DFT results

ScCu4Au intermetallic in F-43m by r2SCAN meta-GGA → magnetic moment 0.00 μ_B/atom
scandium platinum germanide ScPt2Ge in Cmcm by r2SCAN meta-GGA → magnetic moment 0.00 μ_B/atom
barium thorium zirconium oxide Ba2ThZrO6 in C2/m by r2SCAN meta-GGA → magnetic moment 0.00 μ_B/atom
rhodium palladium arsenide RhPdAs in Pnma by r2SCAN meta-GGA → magnetic moment 0.00 μ_B/atom
V6GaSn in Pm-3 by DFT (PBE) → magnetic moment 0.24 μ_B/atom
Mn2Fe2PdZn intermetallic in P4/nmm by r2SCAN meta-GGA → magnetic moment 0.00 μ_B/atom
HgF2 (mercuric fluoride) in P-6m2 by r2SCAN meta-GGA (remark: the magnetic order is undecided) → magnetic moment 0.01 μ_B/atom
VIr4 in I4/m by DFT (PBE) → magnetic moment 0.00 μ_B/atom
Mn5Ni6P6 in I4/mmm by r2SCAN+rVV10 → magnetic moment 0.23 μ_B/atom
lithium indium tin fluoride LiInSnF6 in Pc by r2SCAN meta-GGA → magnetic moment 0.00 μ_B/atom
silver cobalt oxide Ag3Co4O8 in R-3m by r2SCAN meta-GGA → magnetic moment 0.00 μ_B/atom
LiAlGeO4 in R3 by r2SCAN meta-GGA → magnetic moment 0.00 μ_B/atom
Cs2WS4 (cesium tetrathiotungstate) in Ama2 by r2SCAN+rVV10 → magnetic moment 0.00 μ_B/atom
cesium manganese cobalt arsenide Cs3Mn4Co4As7 in P4/mmm by r2SCAN meta-GGA → magnetic moment 0.09 μ_B/atom
rubidium vanadium fluoride Rb3VF5 in P4/mmm by r2SCAN+U → magnetic moment 0.00 μ_B/atom
perovskite rubidium manganese fluoride in Pm-3m by r2SCANh → magnetic moment 0.00 μ_B/atom